DFT results

According to r2SCAN+rVV10, rutile-phase TiO2 containing 2 Pb in place of Ti and 2 vacant O sites per 8 formula units (lowest arrangement found, stress-free, space group Cm) (remark: not checked against measurements; the rutile cell is probably only metastable; the rutile cell is partly reconstructed) has an effective co-ordination number of lead of 4.4, a largest deviation of Pb from its ideal lattice site of 1.42 Å and a largest deviation of O from its ideal lattice site of 0.19 Å. At the r2SCAN+rVV10 level, the anatase polymorph of TiO2 doped substitutionally with 1 Pb (for Ti) and interstitially with 2 H per 8 formula units (lowest arrangement found, stress-free, space group P2) (remark: not checked against measurements) shows an effective co-ordination number of lead of 5.9, a largest deviation of Pb from its ideal lattice site of 0.16 Å, a largest deviation of O from its ideal lattice site of 1.01 Å, an average H bond length of 0.975 Å, a shortest H bond length of 0.975 Å and an effective co-ordination number of hydrogen of 1. According to r2SCAN+rVV10, tetragonal (P42/nmc) HfO2 with Pb on 6.25% of the cation sites and compensating vacancies on 3.12% of the O sites (stress-free, one quasi-random Hf30Pb2O62 cell) (remark: the tetragonal cell is distorted, and is tetragonal only on average) has an ECN(Pb) of 6.0, an average bond length of Pb of 2.444 Å, an ECN(Hf) of 6.6, an average bond length of Hf of 2.131 Å, an ECN(O) of 3.4 and an average bond length of O of 2.138 Å. According to r2SCAN+rVV10, antipolar orthorhombic (Pbca) ZrO2 doped with 6.25 cat.% Pb, charge-compensated by oxygen vacancies on 3.12% of the O sites (stress-free, one quasi-random Zr30Pb2O62 cell) has an ECN(Pb) of 5.5, an average bond length of Pb of 2.431 Å, an ECN(Zr) of 6.6, an average bond length of Zr of 2.143 Å, an ECN(O) of 3.3 and an average bond length of O of 2.146 Å.